Computed values

2H-WSe2, hydrogen in an interstitial position adjacent to a molybdenum-for-tungsten substitution, 2H polytype, at the measured lattice, charge +1, atom: Mo with 6 Se at 2.52 to 2.53 Å, part of the defect / HSE06 ΔSCF on r2SCAN geometries (remark: such values missed their lab check, which had only other elements) / Mo 3d core-level shift with respect to Mo_W in the 0 charge state 0.36 eV
2H-MoS2, phosphorus-for-sulfur substitution adjacent to a chlorine-for-sulfur substitution, 2H polytype, at the measured lattice, charge 0, atom: Mo with 4 S at 2.39 to 2.40 Å, 1 P at 2.43 Å and 1 Cl at 2.46 Å, 2.4 Å from the defect / HSE06 ΔSCF on r2SCAN geometries (remark: such values missed their lab check, which had only other elements) / Mo 3d core-level shift relative to the perfect crystal -0.10 eV